First-principles data

r²SCAN predicts that Li2AlGe3 [P-4m2] has an average volume per atom of 18.5 Å³ per atom.
r2SCAN+rVV10 predicts that CsSnBr$_2$F [No. 14] has an average volume per atom of 34.1 Å³ per atom.